Calculated properties

* ordered InSe0.25S0.75 [Cc, monoclinic], gap: HSE06, wavelength: 633, thickness: 500: r2SCAN with independent particles and HSE06's gap, at 633 nm refractive index n at 633 nm (below the direct band gap) 3.19, refractive-index anisotropy Δn at 633 nm (when below the direct energy gap) 0.633